DFT results

compound  space group  method  result
CaY2S3  P-3m1  DFT-r2SCAN  real part ε1 of the complex permittivity for 633 nm light -5.8; imaginary relative permittivity (2nk) at 633 nm 3.8
LiAgMgF₄  #74  DFT-r2SCAN  energy separation between the two highest valence bands 0.06 eV
Y₃Ir₂Al₃  #62  DFT-r2SCAN  Ir–Al nearest-neighbor distance 2.47 angstrom; Y–Ir nearest-neighbor distance 2.90 angstrom; Y–Al nearest-neighbor distance 2.99 angstrom
Ca₂ScPt₂  #15  DFT-r2SCAN  g(EF) 0.55 per eV per atom
C₁₀H₆O₂S₂  #14  DFT-HSE06  calculated lowest direct bandgap 2.93 eV; calculated Eg^SOC 2.81 eV
CrRh₃Ir₆  #11  DFT-r2SCAN  g(EF) 0.90 per eV per atom
YHS  P-6m2  DFT-r2SCAN  electric field gradient Vzz at Y 3.97 ×10²¹ V/m²; yttrium electric field gradient (EFG) asymmetry parameter 0.00; electric field gradient Vzz at H -0.56 ×10²¹ V/m²; hydrogen electric field gradient (EFG) asymmetry parameter 0.00; unsigned quadrupole coupling constant (QCC) of H 0.039 MHz; highest H NQR frequency 0.029 MHz
LaIr2SnAs  P4/nmm  DFT-r2SCAN  product of resistivity and electron mean free path along the least favourable axis 45.2 ×10⁻¹⁶ Ω m²